compound & symmetry & case & method & remark & result & expt. \\
\hline
Au1 Pd1 & R-3m & (11-20)-oriented surface, d_slab = 9.8 Å & DFT (LDA) & - & work function 5.4 eV & - \\
As2 Ga3 Sb1 & Imm2 & (010)-oriented surface, d_slab = 12.6 Å & DFT-PBE & - & surface energy 0.6 J/m2 & - \\
ordered In0.5Al0.5As0.5Sb0.5 & R3m & neutral aluminum-on-indium antisite defect (AlIn), simulation box of 28 atoms & DFT-PBE & - & mean outward shift of the defect site's first shell of neighbours -0.145 Å; largest shift of a host atom 0.150 Å & - \\
rock-salt NaCl & Fm-3m & (110) surface, 21.8 Å film & HSEsol & - & electron affinity 1.6 eV & NaCl (rock salt, Fm-3m): electron affinity 0.5 eV (single crystal, from lowering of Na work function at Na colloids in NaCl, photoconductivity versus photoemission threshold) \\
Ag1 Cl1 Cu2 S3 Te1 & Cm & - & PBE+D3(BJ) & - & energy of mixing from Cu3TeS3Cl and Ag3TeS3Cl in the R3m structure -3.761 meV/atom & - \\
titanium orthosilicate & P2 & aluminum substitutional on titanium (AlTi) (site 2 of 2), 1 out of 6 & DFT-PBE & - & substitution energy 3.0 eV & - \\
Hf3ZrO8 & P1 & P substituting for O (site 8 of 8), 1 in 16 & DFT-r2SCAN & - & net spin moment of the cell 1 μB; largest spin moment on one atom 0.386 μB & - \\
anhydrite (CaSO4) & Cmcm & (100) surface, 10.5 Å film & DFT-PBEsol & - & ionization potential 7.5 eV & - \\
Hf2 Se6 Zr1 & C2/m & sheet, 1L & PBE+D3(BJ) & - & formation energy -1.2 eV/atom & - \\
Sn2SSe & R-3m & (11-20) surface, 4.1 Å film & optB86b-vdW & - & ionization potential 5.0 eV & - \\
diiron arsenide & P4/nmm & (100)-oriented surface, d_slab = 8.9 Å & DFT-r2SCAN & doubtful: it includes the strain energy of another functional's geometry & surface energy 1.1 J/m2 & - \\
L10 NiCu & - & (110)-oriented surface, d_slab = 13.8 Å & DFT (LDA) & - & work function 5.3 eV & - \\
ordered Mg0.5Zn0.5S0.5Se0.5 & P3m1 & neutral selenium-site vacancy (VSe) (next to 4 Mg), 48-atom supercell, elemental reference states & DFT-PBE & - & formation energy 3.7 eV & - \\
LiNbO3-type magnesium metasilicate & - & neutral silicon-on-magnesium antisite defect (SiMg), simulation box of 40 atoms & PBE0 & doubtful & calculated widest gap near the Fermi level 4.359 eV & undoped MgSiO3 (enstatite, Pbca): band gap 8.8 eV (300 K, normal-incidence specular reflectance) \\
B1 scandium(III) nitride & - & (110)-oriented surface, d_slab = 9.6 Å & DFT-PBE & - & electron affinity 2.9 eV & - \\
Ti3Co3GeSi2 & P-62m & - & MACE-MPA-0 (machine-learned potential) & - & shear modulus (Hill average) 76.05 GPa; Young's modulus (Hill average) 200.2 GPa; elastic constant C11 265.0 GPa; elastic constant C12 119.4 GPa; elastic constant C13 158.1 GPa; elastic constant C33 233.8 GPa & - \\
H6 Mg2 Os1 & Fm-3m & (111)-oriented surface, d_slab = 11.5 Å & SCAN & - & electron affinity 1.6 eV & - \\
Al2 Ga4 N5 P1 & P1 & - & DFT-r2SCAN & doubtful: it includes the strain energy of another functional's geometry & energy of mixing from Ga6PN5 and Al6PN5 in the Cm structure 11.81 meV/atom & - \\
PdSe2 & Pa-3 & neutral Se vacancy, 24-atom cell & DFT-PBEsol & - & mean outward shift of the defect site's first shell of neighbours -0.003 Å; largest shift of a host atom 0.209 Å & - \\
ordered Al0.5Ga0.5P0.5Sb0.5 & Pm & - & PET-OMat-S (machine-learned potential) & - & volume 25 Å³/atom & - \\
ordered PtGe0.5Si0.5 & Pmma & - & RPBE & - & density of states within about 0.2 eV of the Fermi level 0.182 states/eV per atom & - \\
ordered AlP0.5As0.5 & Cm & neutral phosphorus-site vacancy (VP) (site 1 of 3), simulation box of 36 atoms & DFT-PBE & - & calculated widest gap near the Fermi level 0.979 eV; calculated gap between filled and empty levels 0.000 eV & - \\
Co1 Ir1 Ni1 Si6 & Imm2 & - & DFT-PBE & - & volume 14 Å³/atom & - \\
O6 Pb1 Sn1 Ti1 Zr1 & Pmm2 & - & DFT-PBEsol & - & volume 14 Å³/atom & - \\